PBEsol run on TiIrO4(010) slab in P21/c, film 4.8 angstroms in thickness finished: density of states N(E) averaged over approximately EF ± 0.2 eV = 0.656 states/eV per atom
r2SCAN run on K in Im-3m, (001) surface, 15.6 Å film (remark: doubtful: the k-mesh, or the interpolation on it, may be too coarse) finished: density of states N(E) averaged over approximately EF ± 0.2 eV = 0.908 states/eV per atom
PBE run on MoPt2-type VPt2 in Immm, (001) surface, 4.2 Å film finished: density of states N(E) averaged over approximately EF ± 0.2 eV = 1.896 states/eV per atom
r2SCAN run on Ba2IrO4(001) slab in I4/mmm, film 19.6 angstroms in thickness finished: density of states N(E) averaged over approximately EF ± 0.2 eV = 0.498 states/eV per atom
LDA run on L10 NiCu(110) slab, film 7.0 angstroms in thickness finished: density of states N(E) averaged over approximately EF ± 0.2 eV = 1.672 states/eV per atom
r2SCAN run on ScSn3(0001) slab in P63/mmc, film 8.4 angstroms in thickness (remark: doubtful) finished: density of states N(E) averaged over approximately EF ± 0.2 eV = 0.670 states/eV per atom
optB88-vdW run on MoReS4 in Pmma, free-standing 2D crystal, 2 layers thick finished: density of states N(E) averaged over approximately EF ± 0.2 eV = 0.565 states/eV per atom
LDA run on fluorite-type ScH2 finished: density of states N(E) averaged over approximately EF ± 0.2 eV = 0.246 states/eV per atom, average band velocity magnitude at EF = 5.420 10⁵ m/s
PBEsol run on fcc Cu(110) slab, film 5.0 angstroms in thickness (remark: doubtful) finished: density of states N(E) averaged over approximately EF ± 0.2 eV = 0.377 states/eV per atom
PBEsol run on TiW2(100) slab in Fmmm, film 6.3 angstroms in thickness finished: density of states N(E) averaged over approximately EF ± 0.2 eV = 1.268 states/eV per atom
PBE run on TiVO4 in I-4m2 finished: density of states N(E) averaged over approximately EF ± 0.2 eV = 0.546 states/eV per atom, electron spin polarization in an energy window around EF = 95.32 %, largest atomic spin magnetic moment = 0.793 μ_B
LDA run on TiMo(010) slab in Cmmm, film 11.7 angstroms in thickness finished: density of states N(E) averaged over approximately EF ± 0.2 eV = 1.118 states/eV per atom
PBE+D3(BJ) run on HfTeS2 in P21/m, free-standing 2D crystal, 2 layers thick finished: density of states N(E) averaged over approximately EF ± 0.2 eV = 0.136 states/eV per atom
r2SCAN run on C40 VSi2 in P6222 finished: density of states N(E) averaged over approximately EF ± 0.2 eV = 0.548 states/eV per atom
PBEsol run on 1H-CaAlSi(11-20) slab, film 4.2 angstroms in thickness finished: density of states N(E) averaged over approximately EF ± 0.2 eV = 1.149 states/eV per atom
vdW-DF2 run on VTiCN(11-20) slab in R3m, film 8.8 angstroms in thickness finished: density of states N(E) averaged over approximately EF ± 0.2 eV = 0.433 states/eV per atom